Calculated properties

Calculations on the reaction AlEt3 → AlEt2* + Et* (AlEt3 = triethylaluminium) at a full inhibitor layer of butanethiol (bound by BuSH → C4H9S* + ½ H2; 6.1 per nm²) on clean copper (111) surface (A = 1.48 nm², P = 10 Pa) with transition-state theory on rev-vdW-DF2//r2SCAN+rVV10 (remark: not checked against measurements; a higher saddle may lie on the way; a surface atom is drawn up, over an unknown barrier; an inhibitor lifts off the surface, over an unknown barrier; from a constrained structure, not a true saddle; includes a rearrangement of the surface; the inhibitors move aside, over an unknown barrier; the top may be a constrained point on the way into the layer; with estimated vibrations) yield a lg(k/s⁻¹) for the reaction starting from the adsorbed state, 250 °C of -8.1.
Calculations on the reaction O-[C3H9Si]* + ZrCp(NMe2)3 → O-Zr(C5H5)(NMe2)2* + [C3H9Si]NMe2 (ZrCp(NMe2)3 = (cyclopentadienyl)tris(dimethylamido)zirconium) at a full inhibitor layer of (dimethylamino)trimethylsilane (bound by SiMe3(NMe2) + H* → SiC3H9* + C2H7N; 2.5 per nm²), less one molecule per cell, on non-crystalline HfO2 with 6.7 surface OH groups per square nanometer (A = 1.19 nm², P = 10 Pa) with transition-state theory on optB88-vdW//r2SCAN+rVV10 (remark: not checked against measurements; from a constrained structure, not a true saddle; one patch of a glass that a learned potential made; with estimated vibrations) yield a lg(k/s⁻¹) for the reaction starting from the adsorbed state, 250 °C of -9.2.
Calculations on the reaction HfCl4 → HfCl3* + Cl* at a full inhibitor layer of aniline (bound by aniline → aniline*; 0.9 per nm²) on amorphous Al2O3 surface with 7.2 F atoms per nm² (A = 1.11 nm², P = 10 Pa) with transition-state theory on HSE06-D3(BJ)//r2SCAN+rVV10 (remark: not checked against measurements; one patch of a glass that a learned potential made; the slab has a lower form; with estimated vibrations) yield a lg(k/s⁻¹) for the reaction starting from the adsorbed state, 250 °C of 10.9.
Calculations on the reaction [C4H9S]* + Ru(tmm)(CO)3 → [C4H9S]Ru(tmm)(CO)2* + CO (Ru(tmm)(CO)3 = tricarbonyl(trimethylenemethane)ruthenium) at a full inhibitor layer of butanethiol (bound by BuSH + OH* → C4H9S* + H2O; 5.8 per nm²) on hydroxylated hexagonal La2O3(0001) (10.0 OH/nm²) (A = 1.20 nm², P = 10 Pa) with transition-state theory on optB88-vdW//r2SCAN+rVV10 (remark: not checked against measurements; from a constrained structure, not a true saddle; the slab has a lower form; the surface has many forms, and lower ones may exist; with estimated vibrations) yield a lg(k/s⁻¹) for the reaction starting from the adsorbed state, 250 °C of -48.2.